Q: What does LC-ωPBE-D3(BJ)/SMD//B3LYP-D4 give for Si–Ge bond cleavage in Si(GeH₃)₂(OH)-GeH₃ (a cluster model of SiGe) by HF₂⁻ in aqueous solution (plus 3 explicit H2O, etchant conc. 1 M, proceeding associatively) (remark: this method missed its lab check; the change with temperature is unreliable; ωB97M-V's barriers for Ge and SiGe are far above those from measured etch rates)?
A: The log10 of the Eyring rate per bond in s⁻¹ (80 °C, 1 mol/L of etchant) is -1.2.

Q: What does B3LYP-D4/C-PCM give for the first intermediate in the aqueous cleavage of the Si-N bond of Si(OH)3-NH2 (a cluster model of silicon nitride) by water (6 further explicit waters, in pure water, associative path; at this point: adduct)?
A: The Si-N distance (bond to the leaving group) is 1.950 Å.

Task: estimate the ωB97X-D3(BJ) result for gaseous AsOF3⁻ (doublet, anion of: trifluorooxoarsenic).
Answer: zero-point energy 0.235 eV, lowest harmonic wavenumber 137 cm-1 and highest harmonic wavenumber 956 cm-1

Task: estimate the r²SCAN+rVV10 result for the reaction O-AlCl2* + H → O-AlCl* + HCl (ligand's removal by a hydrogen atom; following O-H* + AlCl3 → O-AlCl2* + HCl; the grafted Al is bonded to one O and one OH of the surface) on alpha-cristobalite SiO₂ (101) surface, single silanol coverage 4.9 /nm² (periodic surface cell, 1.63 nm²).
Answer: H-Cl distance at the transition state (a bond that the reaction forms) 1.43 Å, Al-Cl distance at the transition state (a bond that the reaction breaks) 2.61 Å and lower bound on the transition state's imaginary frequency 182 cm-1

Task: estimate the ωB97M-V//ωB97X-D3(BJ) result for the gas-phase reaction MoF6 + Si(NH2)4 → Mo(NH2)F5 + SiF(NH2)3 (second reactant: a molecular model of an amino group; surface modeled: silicon nitride).
Answer: Eckart tunneling factor at the highest transition state (100 °C) 1, Eckart tunneling factor at the highest transition state (200 °C) 1, Eckart tunneling factor at the highest transition state (300 °C) 1 and Eckart tunneling factor at the highest transition state (400 °C) 1

Task: estimate the r²SCAN + transition-state theory with r²SCAN vibrations result for the Rh adatom on Rh/Si-terminated MnP-type RhSi(101) (top atoms shifted to the lowest form found in the cut's own cell) (remark: this method missed its lab check on pure metals' adatoms; uses lower magnetic states in which it wasn't relaxed).
Answer: log10 of the defect's own diffusion coefficient in cm²/s at 300 °C (across [010]) -14.1, log10 of the surface mass-transport diffusivity δD in cm³/s at 100 °C (across [010], stoichiometric crystal) -44.5, log10 of the surface mass-transport diffusivity δD in cm³/s at 300 °C (across [010], stoichiometric crystal) -32.1 and log10 of the surface mass-transport diffusivity δD in cm³/s at 400 °C (across [010], stoichiometric crystal) -28.7

Q: What does LDA on r²SCAN+rVV10 geometries give for La in place of Hf paired with a vacancy of O at the 180° domain wall on (100) in polar orthorhombic (Pca21) Hf0.5Zr0.5O2 (with the tetragonal pattern kept and the polar layers in register, cations ordered in planes that alternate along c, charge +1, defect at (0, 0, 0) and (0.25, -0.25, -0.25) of the non-polar parent's cell, 3-fold O site, one defect per 51 Å² of wall) (remark: not checked against measurements; the wall slides freely from some places; the fixed cell favours places midway through a step; the wall is held partway through a step, so it depends on the defects' spacing; uncorrected for its images' field, which can attract the wall)?
A: The binding energy to the wall (positive if they attract) is 0.370 eV.

Task: estimate the r²SCAN+rVV10//rev-vdW-DF2 result for the H₂O* + Cl* → HCl* + OH* step on the (0001) surface of Ru (remark: not checked against measurements).
Answer: reaction energy (each species adsorbed separately) 1.56 eV

Task: estimate the PBE0-D3(BJ)//ωB97X-D3(BJ) result for dissociative electron attachment to gas-phase WHCl₃ yielding Cl⁻ and WHCl₂ (remark: not checked against measurements).
Answer: thermochemical threshold energy at 0 K 0.76 eV

Q: What does PBE0-D3(BJ)//ωB97X-D3(BJ) give for the gas-phase dissociative ionization e⁻ + AlF2I → AlF2⁺ + I + 2 e⁻ (remark: not checked against measurements)?
A: The thermochemical threshold energy at 0 K is 12.20 eV.

Q: What does PBEsol on rescaled r²SCAN geometries give for one nitrogen atom captured by a single vacancy in Al (Fm3̄m) (nitrogen uptake from gaseous N₂ at a site bordered by 4 Al, counting the cost of creating the vacancy) (remark: not checked against measurements; a site further from the vacancy may bind it more)?
A: The solution energy (without zero-point energy) is -0.11 eV and the solution energy (with zero-point energy from r2SCAN) is -0.07 eV.

Q: What does RPBE//r²SCAN+rVV10 give for the reaction 1/2 F2(g) → F(surface) on originally adsorbate-free Ge(100) with buckled dimer rows in p(2×2) order, with 12.5 F nm⁻² added by adsorption (1.28 nm^2 surface supercell) (remark: r2SCAN+rVV10 missed its lab check on metals; a rebuilt layer, which a real surface needn't reach)?
A: The mean reaction energy (from zero up to this coverage) is -3.05 eV and the mean reaction energy (from 9.4 per nm² up to this coverage) is -2.79 eV.

Q: What does B2GP-PLYP-D3(BJ)//ωB97X-D3(BJ) give for the gas-phase dissociative ionization e⁻ + Ta(NtBu)(NH2)2 → Ta(NtBu)(NH2)⁺ + NH2 + 2 e⁻ (remark: not checked against measurements)?
A: The thermochemical threshold energy at 0 K is 10.68 eV.

Q: What does B3LYP-D4/C-PCM give for the aqueous cleavage of the Si-N bond of Si(NH2)3-NHSiH3 (a cluster model of silicon nitride) by HO2⁻ (keeping its O-O bond) (plus 3 explicit H2O, etchant conc. 1 M, proceeding associatively) (remark: this method missed its lab check; ωB97M-V's Si-N barriers are far below those from measured etch rates)?
A: The Gibbs energy rise at 25 °C (between the two points that set ωB97M-V's barrier) is 70.9 kJ/mol.

Q: What does ωB97M-V//ωB97X-D3(BJ) give for F atom elimination from WFCl₄ upon gas-phase electron capture to leave the WCl₄⁻ anion (remark: not checked against measurements)?
A: The thermochemical threshold energy at 0 K is 1.94 eV.

Q: What does CCSD(T)//ωB97X-D3(BJ) give for the gas-phase ion-pair dissociation e⁻ + InF₂Br → InF₂⁺ + Br⁻ + e⁻ (remark: not checked against measurements)?
A: The thermochemical threshold energy at 0 K is 8.89 eV.